compound; space group; system; theory; result
Mg5NiO6; C2/m; -; r2SCAN+U; net moment 0.00 μB/atom
LiSr3Be3(BO3)3F4; R3m; T = 300 K; r²SCAN; "median free path (heat carriers) 8.3 nm; median speed (heat carriers) 2.7 km/s; median lifetime (heat carriers) 2.9 ps"